Calculated properties

La2Y2CSb2 [I4/mmm] was studied in r2SCAN+rVV10, where its modulus of rigidity equals 35.3 GPa, its Young's modulus E equals 90.7 GPa, its ν equals 0.29, its volumetric mass density equals 6.15 g/cm^3, its bulk modulus equals 70.6 GPa and its universal anisotropy equals 1.7. Within r2SCAN+U, cubic Mn$_2$Rh$_2$O$_7$ [Fd-3m] is found to have a modulus of rigidity of 76.0 GPa, a Young's modulus E of 198 GPa, a ν of 0.30, a volumetric mass density of 6.12 g/cm^3, a bulk modulus of 167 GPa and a universal anisotropy of 0.36. Within r2SCAN, tetragonal LaInGe$_2$ [P4/mmm] is found to have a modulus of rigidity of 36.7 GPa, a Young's modulus E of 93.1 GPa, a ν of 0.27, a volumetric mass density of 7.04 g/cm^3, a bulk modulus of 67.2 GPa and a universal anisotropy of 0.12. rhombohedral Sc$_2$In$_2$N [R-3m] was studied in r2SCAN, where its modulus of rigidity equals 39.9 GPa, its Young's modulus E equals 105 GPa, its ν equals 0.31, its volumetric mass density equals 5.83 g/cm^3, its bulk modulus equals 90.7 GPa and its universal anisotropy equals 2.9. Within r2SCAN, monoclinic ZnSeO$_4$·H$_2$O [C2/c] is found to have a modulus of rigidity of 24.2 GPa, a Young's modulus E of 63.3 GPa, a ν of 0.31, a volumetric mass density of 3.90 g/cm^3, a bulk modulus of 49.9 GPa and a universal anisotropy of 0.96. Within r2SCAN+U, tetragonal CrSnAsO$_6$ [P4$_2$nm] is found to have a modulus of rigidity of 120 GPa, a Young's modulus E of 306 GPa, a ν of 0.28, a volumetric mass density of 6.10 g/cm^3, a bulk modulus of 224 GPa and a universal anisotropy of 1.4. tetragonal Hf$_5$FeRu$_4$ [P4/mmm] was studied in r2SCAN, where its modulus of rigidity equals 104 GPa, its Young's modulus E equals 265 GPa, its ν equals 0.28, its volumetric mass density equals 13.5 g/cm^3, its bulk modulus equals 199 GPa and its universal anisotropy equals 0.38. Within r2SCAN, monoclinic CrMn$_3$As$_4$ [P2/m] is found to have a modulus of rigidity of 46.5 GPa, a Young's modulus E of 112 GPa, a ν of 0.21, a volumetric mass density of 6.16 g/cm^3, a bulk modulus of 64.1 GPa and a universal anisotropy of 0.33. Within r2SCAN, tetragonal ZrNbC$_2$ [P4/mmm] is found to have a modulus of rigidity of 197 GPa, a Young's modulus E of 475 GPa, a ν of 0.21, a volumetric mass density of 7.15 g/cm^3, a bulk modulus of 270 GPa and a universal anisotropy of 0.07. Experiment gives Zr0.5Nb0.5C (alloy, Fm-3m) a Young's modulus of 451 GPa (before irradiation). hexagonal CaMgGa$_4$ [P-6m2] was studied in r2SCAN, where its modulus of rigidity equals 35.0 GPa, its Young's modulus E equals 87.4 GPa, its ν equals 0.25, its volumetric mass density equals 4.86 g/cm^3, its bulk modulus equals 56.7 GPa and its universal anisotropy equals 0.32. trigonal ScAgAu$_2$Al$_2$ [P-3m1] was studied in r2SCAN, where its modulus of rigidity equals 44.5 GPa, its Young's modulus E equals 118 GPa, its ν equals 0.33, its volumetric mass density equals 9.58 g/cm^3, its bulk modulus equals 109 GPa and its universal anisotropy equals 0.39. Within r2SCAN+rVV10, SbF5 [C2/c] is found to have a modulus of rigidity of 11.8 GPa, a Young's modulus E of 29.9 GPa, a ν of 0.27, a volumetric mass density of 4.35 g/cm^3, a bulk modulus of 19.0 GPa and a universal anisotropy of 5.0. Within r2SCAN, orthorhombic nickel digermanide [Pnnm] is found to have a modulus of rigidity of 61.3 GPa, a Young's modulus E of 157 GPa, a ν of 0.28, a volumetric mass density of 7.37 g/cm^3, a bulk modulus of 116 GPa and a universal anisotropy of 0.94. Within r2SCAN, tetragonal LaYPd$_5$Ga$_2$ [P4/mmm] is found to have a modulus of rigidity of 34.9 GPa, a Young's modulus E of 95.0 GPa, a ν of 0.36, a volumetric mass density of 8.97 g/cm^3, a bulk modulus of 113 GPa and a universal anisotropy of 0.30. Within r2SCAN, monoclinic Ni$_5$Ir [C2/m] is found to have a modulus of rigidity of 106 GPa, a Young's modulus E of 276 GPa, a ν of 0.31, a volumetric mass density of 11.9 g/cm^3, a bulk modulus of 236 GPa and a universal anisotropy of 0.67. Within r2SCAN, tetragonal LaGeSi [I-4m2] is found to have a modulus of rigidity of 16.7 GPa, a Young's modulus E of 46.5 GPa, a ν of 0.39, a volumetric mass density of 5.77 g/cm^3, a bulk modulus of 72.5 GPa and a universal anisotropy of 6.8.